Calculated properties

According to DFT (PBEsol), Y replacing Sc in ScAu<sub>2</sub>Zn (Fm-3m) (1 in every 8 substituted) has a substitution energy of 0.03 eV. At the DFT (PBEsol) level, a thin film exposing the (0001) face of Sc<sub>4</sub>Co<sub>2</sub>Au (roughly 14 angstroms thick, using the ordered phase's crystallographic axes, outermost scandium atoms replaced by zirconium) shows a ⟨d<sub>NN</sub>⟩ of 2.668 Å, a distance between the outermost atomic planes of 12.72 Å and a separation between a replacement atom and the closest atom in the rest of the thin film of 2.750 Å. According to HSE06+D3(BJ), a free-standing 2D crystal of V<sub>2</sub>Sn<sub>3</sub>S<sub>10</sub> (C2/m) (1L nanosheet) (remark: doubtful: the cells may be in different spin or electronic states, so their differences needn't come from the stated change) has an electron affinity χ of 6.22 eV. At the r2SCAN+rVV10 level, the (110) facet of Rh<sub>8</sub>Pd (I4/mmm) (slab thickness = 11.4 Å) (remark: doubtful: it includes the strain energy of another functional's geometry) shows a surface energy γ of 3.05 J/m2. According to hybrid DFT (HSE06), the neutral O self-interstitial in Sr<sub>2</sub>OTe (P4/nmm) (vs. pure elements, 32 atoms/cell) has a ΔE<sub>f</sub> of -0.77 eV. According to hybrid DFT (HSE06), Hg replacing Ag in Ag<sub>2</sub>SnSSe<sub>2</sub> (Cm) (1 in every 12 substituted) (remark: doubtful: it includes the strain energy of another functional's geometry) has a substitution energy of 0.89 eV. At the DFT (LDA) level, In3Bi2SbS6 (Cm) (remark: doubtful) shows an electron band mass of 0.23 m0. According to PET-OMat-S (machine-learned potential), the (110) facet of IrCoGa<sub>2</sub> (P4/mmm) (slab thickness = 6.3 Å) has a surface energy γ of 1.27 J/m2. According to DFT (PBEsol), the (110) facet of Y<sub>5</sub>PdCu<sub>4</sub> (P4/mmm) (slab thickness = 9.7 Å) has a DOS near E<sub>F</sub> (about ±0.2 eV) of 0.843 states/eV per atom. According to DFT (PBEsol), a thin film exposing the (100) face of LaAuGaAl<sub>2</sub> (~9 Å slab cut parallel to {100} of the tetragonal parent structure, with Sn occupying the outermost Al sites) has a calculated VBM–CBM gap of 0.00 eV. At the hybrid DFT (HSE06) level, ZnCdGe<sub>2</sub>P<sub>2</sub>As<sub>2</sub> (C2) shows a volume per atom of 22.6 Å³ per atom. According to HSEsol, a neutral Pt monovacancy (next to 2 Al, 2 Mo, 2 Nb and 6 Pt) in NbMo<sub>2</sub>Pt<sub>4</sub>Al<sub>4</sub> (Cm) (cell size N<sub>atoms</sub> = 33) (remark: doubtful: the average over energy may be far from the value at the Fermi level itself, and can even change the other way) has a DOS near E<sub>F</sub> (about ±0.4 eV) of 0.412 states/eV per atom.